Within r2SCAN+rVV10, at 300 K with vibrations, TaBSe (space group R3̄m, no. 166) is found to have a vibrationally corrected r²SCAN volume at 300 K of 15.17 Å³/atom.

Ca₃SnTe₄ (space group P4/mmm, no. 123) was studied in r2SCAN+rVV10, where its crystal density equals 4.84 g/cm³, its formation energy with respect to competing phases equals 11 meV atom⁻¹ and its cohesive energy (E_coh) equals 4.00 eV/atom.

The (210) surface of LaLuO3 (space group Pnma) was studied in r2SCAN+rVV10, where its γ_surf equals 1.61 J m-2.

Within r2SCAN, the (022̄1) facet of NiSi₁₆N₃₁ (space group R3, no. 146) is found to have a γ_surf of 2.05 J m-2.

Within HSE06+D3, BiGeTe3 (space group P-31m) is found to have a total magnetic moment per atom of 0.00 Bohr magnetons per atom.

Within r2SCAN, ScTiO (space group P4/nmm, no. 129) is found to have a shear modulus G of 76 GPa and a Young's modulus of 194 GPa.

B2AsP (space group I-42d) was studied in HSE06, where its calculated direct gap Eg^dir equals 2.05 eV and its calculated electronic band gap Eg with SOC included equals 1.82 eV.

Bi₁₂MnIn₃O₂₈ (space group P1, no. 1) was studied in r2SCANh (remark: the magnetic order is undecided), where its largest site-resolved magnetic moment equals 2.50 μB and its μ_0M_s equals 0.04 T.

Within r2SCAN, the (0001) facet of rhombohedral B₁₃C₂ is found to have a workfunction of 5.26 eV.

Within r2SCAN, cubic SrVO₃ is found to have a formation energy of -3.04 eV/atom.

Within r2SCAN, DyAuGe (space group P6₃mc, no. 186) (remark: 4f levels left out) is found to have a calculated band gap Eg of 0.00 eV.

Within LDA, Ni₃Pt₄Ga (space group I4/mmm, no. 139) is found to have a formation energy of -0.26 eV/atom.

CdAl₄O₇ (space group C2/c, no. 15) was studied in r2SCAN, where its self-trapped hole (STH) level above Ev equals 2.39 eV and its stabilisation energy of the self-trapped hole relative to the delocalised hole equals 0.89 eV.

Within r2SCAN, arsenopyrite-type RuSbTe (space group P2₁/c, no. 14) is found to have a crystal density of 8.70 g/cm³, a formation energy with respect to competing phases of 18 meV atom⁻¹ and a cohesive energy (E_coh) of 4.06 eV/atom. In experiments on it, the density is 8.87 g/cm³ (arsenopyrite type, 298 K, X-ray density).

Within r2SCAN+U, Na2CoGaO4 (space group R-3m) is found to have a crystal density of 5.09 g/cm³ and a formation energy with respect to competing phases of 14 meV atom⁻¹.

Sr3Ta2O7 (space group I4/mmm) was studied in HSE06, where its atomic volume equals 13.9 Å³/atom.

The neutral Se vacancy (V_Se) in SbAsSe₃ (space group Pnma, no. 62) was studied in HSE06+D3, where its total magnetic moment difference (cell with one vacancy minus perfect cell) equals 0.00 μB.

Within DD-RSH-CAM with spin-orbit coupling, BaTi4O9 (space group Pmmn) is found to have a calculated DD-RSH-CAM minimum direct gap minus fundamental gap of 0.26 eV.

Ti₈Al₂₄C (space group R3m, no. 160) (treated as non-magnetic) was studied in r2SCAN, where its atomic volume equals 15.4 Å³/atom.

Cs₈Cd₇In₈MoF₄₈ (space group Cm, no. 8) was studied in r2SCAN, where its formation energy equals -2.77 eV/atom.

ZrTiAs (space group I4/mmm, no. 139) was studied in r2SCAN, where its elongation of the crystal's equilibrium form equals 1.09, its equilibrium morphology flatness equals 1, its mean specific surface energy of the Wulff polyhedron equals 1.85 J m-2, its E_form (5 nm NP) equals -0.842 eV/atom and its equilibrium crystal shape (ECS) sphericity Ψ equals 0.95.

Within HSE06+D3, Bi₂SeS₂ (space group Pnma, no. 62) is found to have a calculated band gap Eg of 1.51 eV.

Within HSE06+D3, Hg2Ga(BC4N4)3(CN)4 (space group P3m1) is found to have a formation energy of 0.44 eV/atom.

BaAgScTe3 (space group Cmcm) was studied in r2SCANh, where its calculated direct gap Eg^dir equals 1.43 eV, its calculated electronic band gap Eg with SOC included equals 0.95 eV, its crystal density equals 6.03 g/cm³ and its formation energy with respect to competing phases equals 25 meV atom⁻¹.